| Formula | Symmetry | System | Functional | Electronic density of states near the Fermi level (within about 0.4 eV) [states/eV per atom] |
|---|---|---|---|---|
| Y5Si3 | P63/mcm, no. 193 | Au incorporated on the Si sublattice, 1 of 12 replaced | PBEsol | 0.760 |